Calculations on Rh incorporated on the Zr sublattice in monoclinic zirconium dioxide with HSE06 (remark: this charge state isn't settled) yield a distance from the Rh atom to its nearest neighbour, O (charge -5) of 1.95 Å and a displacement of the Rh atom from the lattice site (charge -5) of 1.35 Å.